Simulation summary

compound	space group	case	functional	volume [A^3/atom]
HfO8Ti3	Cm	-2% equibiaxial strain in (100)	PET-OMat-S+D3(BJ) (machine-learned potential)	12.0
Mg4SSe3	Pmm2	-	r²SCAN	25.3
Ga5N4Sb	R3m	-	r²SCAN	14.6
BiO5Tl2	C2/c	-	MACE-MPA-0 (machine-learned potential)	15.7